Simulation summary

We ran a mean-field microkinetic model on optB88-vdW//rev-vdW-DF2 (worse than guessing on published processes) on AB-type thermal ALD of Ru on Ru(0001) (A = RuCp2, B = O3) (doses: 10 Pa for 2 s then 100 Pa for 10 s, with 5 s purges) (remark: this model missed its lab check; the model has no sink for the precursor's carbon, so any that stays limits growth; self-limited growth) and found that its net Ru growth per cycle (400 °C) is 2.1 atoms/nm².
We ran HISS on interstitial Au in monoclinic HfO2 (P21/c) (net spin 0 μB at charge +3 and 1 μB at charge +2) (remark: one charge is never the lowest (negative U); such barriers missed their lab check, and real ones can be far lower) and found that its Marcus capture barrier (electron capture at charge +3) is 0.96 eV.